With PBEsol, we obtain for ordered AgI0.75Cl0.25 [Pm-3m, no. 221] a formation energy from the elements of -0.32 eV/atom.
Calculations on Ba2CuAgCd2S5 [Cm, no. 8] (+2.25% biaxial strain in the (001) plane) with PBEsol yield a calculated band gap of 0.91 eV.